Simulation summary

1. SiH3CH3* → SiH2CH3* + H* on Si-terminated NbSi2(10-12) with 13.7 Si/nm² preadsorbed, simulation cell of 1.53 nm² in the surface plane: harmonic transition-state theory on RPBE//rev-vdW-DF2 (remark: the layer has a lower arrangement that the search missed; the reactant is unbound in this method, so this means little) log10 of the forward rate coefficient in s⁻¹ at 200 °C 3.0, log10 of the forward rate coefficient in s⁻¹ at 300 °C 4.4, log10 of the forward rate coefficient in s⁻¹ at 400 °C 5.5
2. decomposition of surface-bound SiCl4 to surface-bound SiCl3 and chlorine adatom on Rh(100): harmonic transition-state theory on RPBE//rev-vdW-DF2 (remark: the saddle is mainly another motion than the bond's breaking; further bonds break past the saddle; the reactant is unbound in this method, so this means little) log10 of the forward rate coefficient in s⁻¹ at 200 °C 8.9, log10 of the forward rate coefficient in s⁻¹ at 300 °C 9.5, log10 of the forward rate coefficient in s⁻¹ at 400 °C 9.9
3. dissociation step SiI3CH3(a) → CH3(a) + SiI3(a) on the Si-terminated (10-11) slab of hexagonal MoSi2: harmonic transition-state theory on rev-vdW-DF2 (remark: this method missed its lab check on barriers) log10 of the forward rate coefficient in s⁻¹ at 200 °C -3.6, log10 of the forward rate coefficient in s⁻¹ at 300 °C -0.7, log10 of the forward rate coefficient in s⁻¹ at 400 °C 1.3, log₁₀ of the surface reaction probability per collision from the gas phase at 300 °C -12.4
4. elementary step HCOOH* + Br* → HCOO* + HBr* on Mo(111): harmonic transition-state theory on RPBE//rev-vdW-DF2 (remark: the path's real top is probably higher; only an estimate, as no saddle converged) log10 of the forward reaction rate per site in s⁻¹ at unit coverages and 200 °C -1.0, log10 of the forward reaction rate per site in s⁻¹ at unit coverages and 300 °C 1.6, log10 of the forward reaction rate per site in s⁻¹ at unit coverages and 400 °C 3.4, lg(k_rev/s⁻¹) at 300 °C, site-normalised, unit coverages 11.6
5. the reaction CHCHCHCC* → CCHCHCC* + H* on Ir(100): harmonic transition-state theory on RPBE//rev-vdW-DF2 log10 of the forward rate coefficient in s⁻¹ at 200 °C 4.5, log10 of the forward rate coefficient in s⁻¹ at 300 °C 6.2, log10 of the forward rate coefficient in s⁻¹ at 400 °C 7.4, lg(k_rev/s⁻¹) at 300 °C, site-normalised, unit coverages 7.2
6. cleavage of AlI3* into AlI2* and I* on the (111) face of Al/Sc-terminated Al3Sc predosed with 2.5 Me-amd per square nanometre, 2.03 nm² cell, Me-amd: N,N'-dimethylacetamidinate: harmonic transition-state theory on optB88-vdW//rev-vdW-DF2 (remark: the same calculation in rev-vdW-DF2 missed its lab check on clean surfaces' barriers; an adsorbed state may be short-lived; it may split as it lands; may be too fast, as any rise to the separated fragments isn't counted) log10 of the forward rate coefficient in s⁻¹ at 200 °C 10.7, log10 of the forward rate coefficient in s⁻¹ at 300 °C 11.1, log10 of the forward rate coefficient in s⁻¹ at 400 °C 11.3
7. the reaction TaCl5* → TaCl4* + Cl* on Al-terminated Al3Ta(110) precovered with 7.2 Cl per nm², 1.4 nm² cell: harmonic transition-state theory on r2SCAN+rVV10//rev-vdW-DF2 (remark: the same calculation in rev-vdW-DF2 missed its lab check on clean surfaces' barriers; the surface itself rearranges; the layer rearranges into a lower form than its reference; the barrier may be far too high, as the path may not begin at the reactant's lowest pose; counts from the reactant's rearranged layer; may include a further rebuilding of the surface; DFT didn't follow the whole path; may be too fast, as any rise to the separated fragments isn't counted) log10 of the forward rate coefficient in s⁻¹ at 200 °C -1.7, log10 of the forward rate coefficient in s⁻¹ at 300 °C 0.7, log10 of the forward rate coefficient in s⁻¹ at 400 °C 2.4
8. Al(CH3)2Cl* → Al(CH3)Cl* + CH3* on Al/Ru-terminated RuAl(110): harmonic transition-state theory on optB88-vdW//rev-vdW-DF2 (remark: the same calculation in rev-vdW-DF2 missed its lab check on barriers; it probably has a faster way to split) log10 of the forward rate coefficient in s⁻¹ at 200 °C 11.6, log10 of the forward rate coefficient in s⁻¹ at 300 °C 11.8, log10 of the forward rate coefficient in s⁻¹ at 400 °C 11.9, lg(k_rev/s⁻¹) at 300 °C, site-normalised, unit coverages 10.3, log₁₀ of the surface reaction probability per collision from the gas phase at 300 °C 0.0
9. the reaction SiH2OC(CH3)(CHC(CH3)(O))* → acac* + SiH2* on Ru(10-11), acac: acetylacetonate: harmonic transition-state theory on rev-vdW-DF2 (remark: this method missed its lab check on barriers; the barrier may be too low, as DFT didn't follow the whole path) log10 of the forward rate coefficient in s⁻¹ at 200 °C 12.4, log10 of the forward rate coefficient in s⁻¹ at 300 °C 12.6, log10 of the forward rate coefficient in s⁻¹ at 400 °C 12.7
10. the reaction Cu(hfac)(cod)* → Cu(cyclo[CCH2CH2CHCHCH2CH2CH])(hfac)* + H* on Al-terminated θ-CuAl2(001) precovered with 21.9 Cu per nm², 1.83 nm² cell, cod: 1,5-cyclooctadiene, hfac: hexafluoroacetylacetonate: harmonic transition-state theory on r2SCAN+rVV10//rev-vdW-DF2 (remark: the same calculation in rev-vdW-DF2 missed its lab check on clean surfaces' barriers; the surface itself rearranges; the layer rearranges into a lower form than its reference; an adsorbed state may be short-lived; it may split as it lands; counts from the reactant's rearranged layer; the layer is metastable; may be too fast, as any rise to the separated fragments isn't counted) log10 of the forward rate coefficient in s⁻¹ at 200 °C 5.9, log10 of the forward rate coefficient in s⁻¹ at 300 °C 7.1, log10 of the forward rate coefficient in s⁻¹ at 400 °C 7.9
11. SiH4* → SiH3* + H* over Si-terminated CoSi2(111) in the presence of 1.3 iPr-amd per nm², 1.49 nm² cell, iPr-amd: N,N'-diisopropylacetamidinate: harmonic transition-state theory on optB88-vdW//rev-vdW-DF2 (remark: the same calculation in rev-vdW-DF2 missed its lab check on clean surfaces' barriers) log10 of the forward rate coefficient in s⁻¹ at 200 °C 3.7, log10 of the forward rate coefficient in s⁻¹ at 300 °C 5.1, log10 of the forward rate coefficient in s⁻¹ at 400 °C 6.0, lg(k_rev/s⁻¹) at 300 °C, site-normalised, unit coverages 1.7, log10 of the reactive uptake coefficient at 300 °C, excluding site blocking by the layer -6.0
12. Ni(iPr-amd)2* → Ni(CH3CH(CH3)NC(CH3)NC(CH3)CH3)(iPr-amd)* + H* on Al/Ni-terminated NiAl(110) precovered with 7.3 CH3 per nm², 1.64 nm² cell, iPr-amd: N,N'-diisopropylacetamidinate: harmonic transition-state theory on RPBE//rev-vdW-DF2 (remark: may be too fast, as any rise to the separated fragments isn't counted; the reactant is unbound in this method, so this means little) log10 of the forward rate coefficient in s⁻¹ at 200 °C -4.5, log10 of the forward rate coefficient in s⁻¹ at 300 °C -1.6, log10 of the forward rate coefficient in s⁻¹ at 400 °C 0.4